Calculated properties

r2SCAN meta-GGA run on Sc3MgN (Cm) finished: cell volume per atom = 19.1 Å³ per atom